Crystal  System  Method  Remark  log10 of the site-normalized net reaction rate in s⁻¹ at 150 °C, with competing channels neglected  log10 of the site-normalized net reaction rate in s⁻¹ at 250 °C, with competing channels neglected  log10 of the site-normalized net reaction rate in s⁻¹ at 350 °C, with competing channels neglected
amorphous SiO2 surface with an OH density of 4.1 nm⁻²  reaction Mo(CO)6 → Mo(CO)5* + CO at a full inhibitor layer of CF3COOH (bound by CF3COOH + OH* → C2O2F3* + H2O; 3.4 per nm²), less one molecule per cell,, A = 1.45 nm², P = 10 Pa  transition-state theory on optB88-vdW//r2SCAN+rVV10  not checked against measurements; one patch of a glass that a learned potential made; the slab has a lower form; with estimated vibrations  -7.6  -6.2  -5.2